Calculated properties

When (001)-oriented polar orthorhombic Hf₀.₅Zr₀.₅O₂ (space group Pca2_1) between short-circuited nitrogen-terminated TiN(111) electrodes (8 cation planes thick, ordered alloy, rock-salt TiN strained to fit the film, abrupt single-domain model, polarization counted from cubic fluorite, with 1 O removed for each outermost cation at its top interface, polarized away from the top interface) is calculated with TASK on r2SCAN+rVV10 geometries (remark: the same calculation in HSE06 missed its lab check), the electron barrier height for polarization directed away from the interface is 2.63 eV, the n-type Schottky barrier with polarisation pointing towards the interface is 4.92 eV, the hole SBH at the interface on the tail side of the polarization vector is 2.80 eV and the Φp (P pointing toward the interface) is 0.51 eV.
When a wurtzite-type Zn₀.₆₇Mg₀.₃₃O(0001) capacitor with Al-terminated RuAl(001) electrodes at zero bias (8 cation layers thick, ordered alloy with zigzag minority-cation chains, CsCl-type RuAl strained to match the film, abrupt interfaces, single domain) is calculated with PBEsol with a finer k-mesh on r2SCAN+rVV10 geometries (remark: the same calculation in HSE06 missed its lab check; the electrode is strained by up to 5.9%; sensitive to the k-mesh; carriers spilled into the film in r2SCAN+rVV10, so barriers and fields reflect a pinned band edge, not the interface), the electron barrier height for polarization directed away from the interface is -0.47 eV, the n-type Schottky barrier with polarisation pointing towards the interface is -0.81 eV, the hole SBH at the interface on the tail side of the polarization vector is 2.10 eV and the Φp (P pointing toward the interface) is 2.44 eV.
When a shorted capacitor of polar (Pca21) Hf0.5Zr0.5O2 (001) between Co-ended CoSi2(001) electrodes (8 cation planes thick, ordered alloy, fluorite-type CoSi2 strained to fit the film, abrupt single-domain model, polarization counted from cubic fluorite) is calculated with r2SCAN+rVV10 (remark: the same calculation in HSE06 missed its lab check; the electrode is strained by up to 5.1%), the electron barrier height for polarization directed away from the interface is 1.43 eV and the Φp (P pointing toward the interface) is 1.61 eV.
We ran LDA on r2SCAN+rVV10 geometries on a short-circuited capacitor of tetragonal P4mm PbTiO₃ (001) between a SrO-terminated SrRuO₃(001) bottom electrode and a SrO-terminated SrVO₃(001) top electrode (17 cation planes thick, ending in TiO2, cubic perovskite SrRuO3 and cubic perovskite SrVO3 strained to fit the film, abrupt single-domain model, polarized away from the top interface) (remark: the same calculation in HSE06 missed its lab check; carriers spilled into the film in r2SCAN+rVV10, so barriers and fields reflect a pinned band edge, not the interface) and found that its electron barrier height for polarization directed away from the interface is 0.74 eV, its n-type Schottky barrier with polarisation pointing towards the interface is -0.30 eV, its hole SBH at the interface on the tail side of the polarization vector is 0.82 eV and its Φp (P pointing toward the interface) is 1.85 eV.
When the short-circuited Ir/o-Hf₀.₅Zr₀.₅O₂/Ir heterostructure (polar Pca2_1 phase, all layers (111)-oriented) (6 cation planes thick, ordered alloy, fcc Ir strained to fit the film, abrupt single-domain model, polarization counted from cubic fluorite, with 1/2 N added for each outermost cation at its top interface, polarized away from the top interface) is calculated with LDA on r2SCAN+rVV10 geometries (remark: the same calculation in HSE06 missed its lab check), the electron barrier height for polarization directed away from the interface is 2.41 eV, the n-type Schottky barrier with polarisation pointing towards the interface is 1.95 eV, the hole SBH at the interface on the tail side of the polarization vector is 1.54 eV and the Φp (P pointing toward the interface) is 2.01 eV.
We ran spin-polarized r2SCAN+rVV10 on geometries relaxed without spin on a shorted capacitor of tetragonal (P4mm) KNbO3 (001) between Rh(001) electrodes (16 cation planes thick, ending in NbO2 below and KO above, fcc Rh strained to fit the film, abrupt single-domain model, polarized toward the top interface) (remark: the same calculation in HSE06 missed its lab check; sensitive to the k-mesh; a band edge is near the Fermi level in r2SCAN+rVV10, so carriers may spill into the film) and found that its electron barrier height for polarization directed away from the interface is 0.17 eV, its n-type Schottky barrier with polarisation pointing towards the interface is 0.03 eV, its hole SBH at the interface on the tail side of the polarization vector is 1.81 eV and its Φp (P pointing toward the interface) is 1.95 eV.
When a shorted capacitor of tetragonal (P4mm) PbTiO3 (001) on SrO-ended SrRuO3(001) and under Ir(001) (17 cation planes thick, ending in TiO2, cubic perovskite SrRuO3 and fcc Ir strained to fit the film, abrupt single-domain model, polarized away from the top interface, reached by spontaneous reversal from the opposite polarity) is calculated with TASK on r2SCAN+rVV10 geometries (remark: the same calculation in HSE06 missed its lab check; carriers spilled into the film in r2SCAN+rVV10, so barriers and fields reflect a pinned band edge, not the interface), the electron barrier height for polarization directed away from the interface is 0.68 eV, the n-type Schottky barrier with polarisation pointing towards the interface is -0.32 eV, the hole SBH at the interface on the tail side of the polarization vector is 1.82 eV and the Φp (P pointing toward the interface) is 2.83 eV.
When a shorted capacitor of polar (Pca21) HfO2 (001) between W(110) electrodes (8 cation planes thick, bcc W strained to fit the film, abrupt single-domain model, polarization counted from cubic fluorite, with 1 O removed for each outermost cation at its top interface, polarized away from the top interface) is calculated with r2SCAN+rVV10 (remark: the same calculation in HSE06 missed its lab check), the electron barrier height for polarization directed away from the interface is 1.72 eV, the n-type Schottky barrier with polarisation pointing towards the interface is 2.38 eV, the hole SBH at the interface on the tail side of the polarization vector is 3.28 eV and the Φp (P pointing toward the interface) is 2.63 eV.